amorphous SiO2 with 4.1 OH per nm², reaction Ru(tmm)(CO)3 → Ru(tmm)(CO)2* + CO (Ru(tmm)(CO)3 = tricarbonyl(trimethylenemethane)ruthenium), 1.45 nm² cell, gas at 10 Pa; transition-state theory on optB88-vdW//r2SCAN+rVV10 (remark: r2SCAN+rVV10 missed its lab check on sticking probabilities; one patch of a glass that a learned potential made; the adsorbed and transition states count from slightly different forms of the surface; the saddle may be that of another motion; the slab has a lower form; with estimated vibrations); log10 of the net turnover frequency in s⁻¹ at 150 °C, neglecting competing reactions -10.4; log10 of the net turnover frequency in s⁻¹ at 250 °C, neglecting competing reactions -8.8; log10 of the net turnover frequency in s⁻¹ at 350 °C, neglecting competing reactions -7.6; log10 of the net turnover frequency in s⁻¹ at 450 °C, neglecting competing reactions -6.8
clean Ru(0001), reaction Hf(NMe2)4 → C8H23HfN4* + H* (by C-H scission; Hf(NMe2)4 = tetrakis(dimethylamido)hafnium) at a full inhibitor layer of HCOOH (bound by HCOOH → CHO2* + ½ H2; 7.6 per nm²), less one molecule per cell,, lateral cell area 1.57 nm², under 10 Pa of gas; transition-state theory on optB88-vdW//r2SCAN+rVV10 (remark: not checked against measurements; assumes that the H is carried off; the inhibitors move aside, over an unknown barrier; with estimated vibrations); log10 of the net turnover frequency in s⁻¹ at 150 °C, neglecting competing reactions 1.0; log10 of the net turnover frequency in s⁻¹ at 250 °C, neglecting competing reactions -0.5; log10 of the net turnover frequency in s⁻¹ at 350 °C, neglecting competing reactions -1.4
TiN(100) (clean surface), reaction thiophene → C4H3S* + H* (by C-H scission, with the H going to the surface's N), lateral cell area 1.16 nm², under 10 Pa of gas; transition-state theory on rev-vdW-DF2//r2SCAN+rVV10 (remark: this method missed its lab check on sticking probabilities; its electronic state is in doubt; the product can fall back, so it assumes a further step that takes 1 s; with estimated vibrations); log10 of the net turnover frequency in s⁻¹ at 150 °C, neglecting competing reactions -16.9; log10 of the net turnover frequency in s⁻¹ at 250 °C, neglecting competing reactions -16.2; log10 of the net turnover frequency in s⁻¹ at 350 °C, neglecting competing reactions -15.7; log10 of the net turnover frequency in s⁻¹ at 450 °C, neglecting competing reactions -15.3
amorphous HfO2 with 6.7 OH per nm², reaction O-H* + MoCl5 → O-MoCl4* + HCl at a full inhibitor layer of (dimethylamino)trimethylsilane (bound by SiMe3(NMe2) + H* → SiC3H9* + C2H7N; 2.5 per nm²), 1.19 nm² cell, gas at 10 Pa; transition-state theory on r2SCAN+rVV10 (remark: not checked against measurements; a product has no bond to the surface, and might desorb; a surface atom is drawn up, over an unknown barrier; from a constrained structure, not a true saddle; one patch of a glass that a learned potential made; the separated products may be too high; with estimated vibrations); log10 of the net turnover frequency in s⁻¹ at 250 °C, neglecting competing reactions -1.3; log10 of the net turnover frequency in s⁻¹ at 400 °C, neglecting competing reactions -1.5; log10 of the net turnover frequency in s⁻¹ at 550 °C, neglecting competing reactions -1.6
clean W(110), reaction [C5H14NSi]* + SiH(NMe2)3 → NMe2* + [C5H14NSi]SiH(NMe2)2* (SiH(NMe2)3 = tris(dimethylamino)silane) at a full inhibitor layer of (dimethylamino)trimethylsilane (bound by SiMe3(NMe2) → SiC5H14N* + ½ H2; 2.0 per nm²), lateral cell area 1.48 nm², under 10 Pa of gas; transition-state theory on r2SCAN+rVV10 (remark: not checked against measurements; from a constrained structure, not a true saddle; the final products' energy is unknown; with estimated vibrations); log10 of the net turnover frequency in s⁻¹ at 150 °C, neglecting competing reactions -46.7; log10 of the net turnover frequency in s⁻¹ at 250 °C, neglecting competing reactions -38.5; log10 of the net turnover frequency in s⁻¹ at 350 °C, neglecting competing reactions -33.0
amorphous Al₂O₃ surface bearing 7.2 OH groups per nm², reaction O-H* + MoOCl4 → O-MoOCl3* + HCl at a full inhibitor layer of (dimethylamino)trimethylsilane (bound by SiMe3(NMe2) + H* → SiC3H9* + C2H7N; 2.7 per nm²), lateral cell area 1.11 nm², under 10 Pa of gas; transition-state theory on optB88-vdW//r2SCAN+rVV10 (remark: not checked against measurements; one patch of a glass that a learned potential made; the slab has a lower form; with estimated vibrations); log10 of the net turnover frequency in s⁻¹ at 250 °C, neglecting competing reactions -4.7; log10 of the net turnover frequency in s⁻¹ at 400 °C, neglecting competing reactions -3.7; log10 of the net turnover frequency in s⁻¹ at 550 °C, neglecting competing reactions -3.1
amorphous Si₃N₄ with 4.3 NH₂ and 4.3 NH per 100 Å² of surface, reaction CHO2* + H2 → HCOOH + H* at a full inhibitor layer of HCOOH (bound by HCOOH + NH2* → CHO2* + NH3; 4.3 per nm²), lateral cell area 1.16 nm², under 10 Pa of gas; transition-state theory on rev-vdW-DF2//r2SCAN+rVV10 (remark: r2SCAN+rVV10 missed its lab check on layers' densities and losses; its edge-sharing tetrahedra may be unusually reactive; one patch of a glass that a learned potential made; the loss may only thin the layer; the slab has a lower form); log10 of the net turnover frequency in s⁻¹ at 150 °C, neglecting competing reactions -20.2; log10 of the net turnover frequency in s⁻¹ at 250 °C, neglecting competing reactions -15.9; log10 of the net turnover frequency in s⁻¹ at 350 °C, neglecting competing reactions -13.0; log10 of the net turnover frequency in s⁻¹ at 450 °C, neglecting competing reactions -10.9
clean Mo(110), reaction [C6H5N]H* + Mo(NtBu)2(NMe2)2 → [C6H5N]Mo(NtBu)2(NMe2)* + HNMe2 (Mo(NtBu)2(NMe2)2 = bis(tert-butylimido)bis(dimethylamido)molybdenum) at a full inhibitor layer of aniline (bound by aniline → C6H6N* + ½ H2; 2.6 per nm²), lateral cell area 1.54 nm², under 10 Pa of gas; transition-state theory on rev-vdW-DF2//r2SCAN+rVV10 (remark: not checked against measurements; from a constrained structure, not a true saddle; with estimated vibrations); log10 of the net turnover frequency in s⁻¹ at 150 °C, neglecting competing reactions -16.5; log10 of the net turnover frequency in s⁻¹ at 250 °C, neglecting competing reactions -14.6; log10 of the net turnover frequency in s⁻¹ at 350 °C, neglecting competing reactions -13.2